[r2SCAN meta-GGA] orthorhombic Ga₅P₂AsSb₂ (Imm2, orthorhombic): theoretical density = 5.043 g/cm3, ⟨dNN⟩ = 2.465 Å, a = 4.079 Å, b-axis length = 4.080 Å, c = 28.85 Å, average nearest-neighbor distance at the 4-coordinate Ga site = 2.501 Å
[r2SCAN+D3(BJ)] trigonal silicon diselenide (P3̄m1, trigonal): theoretical density = 4.795 g/cm3, ⟨dNN⟩ = 2.460 Å, a = 3.478 Å, c = 6.150 Å, shortest interatomic distance involving Si = 2.460 Å; vs expt.: SiSe2 (phase not stated): density = 3.665 g/cm³
[r2SCAN meta-GGA] triclinic TiZnCu₂S₂Se₂ (P1, triclinic): theoretical density = 4.719 g/cm3, ⟨dNN⟩ = 2.321 Å, a = 5.459 Å, b-axis length = 5.464 Å, c = 6.676 Å, average nearest-neighbor distance at the 4-coordinate Ti site = 2.360 Å
[DFT (PBEsol)] orthorhombic FePtCo₄ (Pmm2, orthorhombic): theoretical density = 11.73 g/cm3, ⟨dNN⟩ = 2.427 Å, a = 2.571 Å, b-axis length = 3.484 Å, c = 7.690 Å, average nearest-neighbor distance at the 12-coordinate Fe site = 2.569 Å
[r2SCAN meta-GGA] V3WC4 (P4/mmm): theoretical density = 8.542 g/cm3, ⟨dNN⟩ = 2.052 Å, a = 2.987 Å, c = 8.379 Å, average nearest-neighbor distance at the 6-coordinate W site = 2.123 Å
[r2SCAN meta-GGA] TaTiCo3Cu (R3m) (remark: doubtful: the cells may be in different spin or electronic states, so their differences needn't come from the stated change): theoretical density = 10.51 g/cm3, ⟨dNN⟩ = 2.462 Å, a = 4.762 Å, c = 11.33 Å, average nearest-neighbor distance at the 16-coordinate Ti site = 2.796 Å
[HSE06+D3] cubic carbon disulfide (Pa3̄, cubic): theoretical density = 1.372 g/cm3, ⟨dNN⟩ = 1.542 Å, a = 7.169 Å, average distance from the S site to its first coordination shell = 1.542 Å; vs expt.: CS2 (phase not stated): density = 1.5539 g/cm³ (157.5 K)
[r2SCAN meta-GGA] orthorhombic Zr₄NO (Pmmm, orthorhombic): theoretical density = 6.797 g/cm3, ⟨dNN⟩ = 2.238 Å
[r2SCAN meta-GGA] hexagonal PbY₂C (P6₃/mmc, hexagonal): theoretical density = 7.176 g/cm3, ⟨dNN⟩ = 2.716 Å, a = 3.655 Å, c = 15.88 Å, average nearest-neighbor distance at the 12-coordinate Pb site = 3.517 Å
[r2SCAN meta-GGA] Ag7AuCd2Sb (Cm): theoretical density = 10.57 g/cm3, ⟨dNN⟩ = 2.882 Å, a = 14.95 Å, b-axis length = 4.262 Å, c = 6.672 Å, conventional unit cell angle β = 106.4 °
[DFT (PBEsol)] tetragonal Cu₅Ir₃ (P4mm, tetragonal): theoretical density = 14.77 g/cm3, ⟨dNN⟩ = 2.550 Å, a = 3.745 Å, c = 7.168 Å, average nearest-neighbor distance at the 12-coordinate Ir site = 2.638 Å
[r2SCAN meta-GGA] trigonal PtCrF₆ (P3̄1c, trigonal): theoretical density = 6.199 g/cm3, ⟨dNN⟩ = 1.929 Å, a = 4.916 Å, c = 9.242 Å, average nearest-neighbor distance at the 6-coordinate Cr site = 1.910 Å